The (01-12) face of Ni4Ga5Sn (space group P3m1, trigonal) (spin polarisation off) was studied in r²SCAN, where its γ_surf equals 1.24 J m-2.

The (001) face of LaThNi2 (space group Pmmn, orthorhombic) (spin polarisation off) was studied in r2SCAN+rVV10, where its γ_surf equals 0.75 J m-2.

Within r2SCAN+rVV10, the (11-21) face of ThPt3Al2 (space group P6/mmm, hexagonal) is found to have a γ_surf of 1.66 J m-2.

Within r²SCAN, the (112) face of PrMgGe (space group P4/nmm, tetragonal) is found to have a γ_surf of 0.95 J m-2.

The (101) surface of AcRhSb (space group Pnma) was studied in r²SCAN, where its γ_surf equals 0.72 J m-2.

Within r²SCAN, the (0001) face of Li2AuGa3 (space group P3m1, trigonal) is found to have a γ_surf of 0.49 J m-2.

Within r²SCAN, the (102) face of BaNiSi (space group Pnma, orthorhombic) (spin polarisation off) is found to have a γ_surf of 0.75 J m-2.

Within r²SCAN, the (0001) face of Cs2Pd3Hg4Pb (space group R-3m, rhombohedral) is found to have a γ_surf of 0.07 J m-2.

Within r²SCAN, the (01-15) face of NaLa2H2S2 (space group R-3m, rhombohedral) is found to have a γ_surf of 0.49 J m-2.

Within r²SCAN, the (10-11) face of Ta6CN2 (space group P-31m, trigonal) is found to have a γ_surf of 3.01 J m-2.

Within r2SCAN+rVV10, the (001) face of SrRh2Sb2 (space group I4/mmm, tetragonal) is found to have a γ_surf of 0.81 J m-2.

Within r2SCAN+rVV10, the (30-1) face of Na2CoIrS4 (space group C2/m, monoclinic) (spin polarisation off) is found to have a γ_surf of 0.88 J m-2.